Computed values

[AM05] HfLi2Au2Hg (space group Cm) (remark: doubtful: the cell and its end members may not have kept one structure): energy of mixing ΔE_mix (reference states: HfAu4Hg and HfLi4Hg, both in space group C2/m) = -212.0 meV atom⁻¹